{"formula": "Ca3Cu4Si2", "sg": "No. 12", "case": "neutral silicon self-interstitial, 27-atom cell, from the pure elements", "xc": "vdW-DF3-opt2", "remark": "doubtful: it includes the strain energy of another functional's geometry", "formation energy [eV]": -0.04}
{"formula": "VTiTaC3", "sg": "No. 156", "case": "neutral interstitial oxygen atom, 24-atom cell, from the pure elements", "xc": "PBEsol", "formation energy [eV]": 2.65}
{"formula": "Pt2GaSi", "sg": "No. 11", "case": "neutral gallium self-interstitial, 32-atom cell, from the pure elements", "xc": "r2SCAN", "formation energy [eV]": 2.62}
{"formula": "Ti2Ta2CoAl7", "sg": "Imm2", "case": "neutral H interstitial, 24-atom cell, from the pure elements", "xc": "r2SCAN", "formation energy [eV]": 0.20}
{"formula": "RhNiCu2Al4", "sg": "Amm2", "case": "neutral Al vacancy (site 2 of 2), 32-atom cell, from the pure elements", "xc": "r2SCAN", "formation energy [eV]": 2.00}
{"formula": "Y6Si2AsTe3", "sg": "No. 2", "case": "neutral yttrium vacancy defect (next to 3 Si and 3 Te), 36-atom cell, from the pure elements", "xc": "r2SCAN", "formation energy [eV]": 4.55}
{"formula": "Nb2RuSi2", "sg": "No. 12", "case": "neutral ruthenium vacancy defect, 30-atom cell, from the pure elements", "xc": "AM05", "remark": "doubtful: it includes the strain energy of another functional's geometry", "formation energy [eV]": 3.37}
{"formula": "Ag2SnBiTe4", "sg": "No. 10", "case": "neutral silver on the tin site, 32-atom cell, from the pure elements", "xc": "SG4", "remark": "doubtful: it includes the strain energy of another functional's geometry", "formation energy [eV]": 1.26}
{"formula": "Ca2AgAl7", "sg": "No. 99", "case": "neutral aluminum vacancy defect (site 4 of 5), 40-atom cell, from the pure elements", "xc": "r2SCAN+SOC", "formation energy [eV]": 1.53}
{"formula": "calcium fluoride (CaF2)", "sg": "No. 189", "case": "neutral calcium vacancy defect (site 2 of 2), 27-atom cell, F-rich", "xc": "PBEsol", "remark": "doubtful: the cells may differ in a second way, such as a distortion that only some of them made, so their differences needn't come from the stated change", "formation energy [eV]": 0.92}
{"formula": "V2CuAl", "sg": "P4/mmm", "case": "neutral Al-on-V antisite, 32-atom cell, from the pure elements", "xc": "HSE06", "remark": "doubtful: it includes the strain energy of another functional's geometry", "formation energy [eV]": -0.21}
{"formula": "Ga3As2Sb", "sg": "R3", "case": "neutral Ga vacancy (site 1 of 4), 24-atom cell, from the pure elements", "xc": "PET-OMat-S (machine-learned potential)", "formation energy [eV]": 2.17}
{"formula": "CaCr2B6", "sg": "Immm", "case": "neutral Ca-on-Cr antisite, 27-atom cell, from the pure elements", "xc": "LDA", "remark": "doubtful: it includes the strain energy of another functional's geometry", "formation energy [eV]": 4.67}
{"formula": "TiMo2NbS8", "sg": "No. 44", "case": "neutral interstitial oxygen atom, 24-atom cell, from the pure elements", "xc": "r2SCAN", "remark": "doubtful: it includes the strain energy of another functional's geometry", "formation energy [eV]": -0.47}
{"formula": "V3W5", "sg": "No. 123", "case": "neutral tungsten vacancy defect (next to 5 V and 9 W), 32-atom cell, V-rich", "xc": "HSE06", "remark": "doubtful: it includes the strain energy of another functional's geometry", "formation energy [eV]": 4.40}
{"formula": "SrSb2Se4", "sg": "No. 43", "case": "neutral antimony on the strontium site, 28-atom cell, from the pure elements", "xc": "HSE06", "remark": "doubtful: it includes the strain energy of another functional's geometry", "formation energy [eV]": 4.92}
{"formula": "ordered In0.75Al0.25As0.5Sb0.5", "sg": "No. 42", "case": "neutral arsenic on the aluminum site, 32-atom cell, from the pure elements", "xc": "HSE06", "remark": "doubtful: it includes the strain energy of another functional's geometry", "formation energy [eV]": 2.10}
{"formula": "Pt9ZnIn2", "sg": "No. 123", "case": "neutral platinum on the indium site, 24-atom cell, from the pure elements", "xc": "r2SCAN", "formation energy [eV]": 2.00}
{"formula": "Nb2CN", "sg": "No. 156", "case": "neutral niobium vacancy defect (site 2 of 4), 32-atom cell, from the pure elements", "xc": "HSE06", "remark": "doubtful: it includes the strain energy of another functional's geometry", "formation energy [eV]": 3.29}
{"formula": "CrIr2", "sg": "No. 189", "case": "neutral iridium vacancy defect (12-fold site), 27-atom cell, Cr-rich", "xc": "MACE-MPA-0 (machine-learned potential)", "formation energy [eV]": 1.77}
{"formula": "ordered In0.875Ga0.125Se0.625S0.375", "sg": "No. 156", "case": "neutral sulfur vacancy defect (site 3 of 3), 48-atom cell, from the pure elements", "xc": "r2SCAN+D3(BJ)", "formation energy [eV]": 2.87}
{"formula": "La3MnGaS7", "sg": "P63", "case": "neutral H interstitial, 24-atom cell, from the pure elements", "xc": "r2SCAN+rVV10", "remark": "not the ground state", "formation energy [eV]": 1.81}
{"formula": "Ce2Fe12Co5", "sg": "No. 166", "case": "neutral cerium on the cobalt site (10-fold site), 38-atom cell, from the pure elements", "xc": "MACE-MPA-0 (machine-learned potential)", "formation energy [eV]": 1.90}
{"formula": "NiAuSn4", "sg": "No. 123", "case": "neutral interstitial carbon atom, 24-atom cell, from the pure elements", "xc": "SevenNet-0 (machine-learned potential)", "formation energy [eV]": 2.98}